First-principles data

Zr3Sr4O10 (#14) was studied in DFT (LDA) (remark: the Ruddlesden-Popper cell can't hold tilts that may lower it), where its static dielectric constant ε_0 (at 0 K) equals 27. Within r2SCAN+rVV10 with PBEsol's Born charges and ε∞, orthorhombic calcium zirconium trioxide (#62) is found to have a static dielectric constant ε_0 (at 0 K) of 36. Sr3Zr2O7 (Cmc21) was studied in r2SCAN+rVV10 with PBEsol's Born charges and ε∞ (remark: not checked against measurements), where its static dielectric constant ε_0 (at 0 K) equals 27.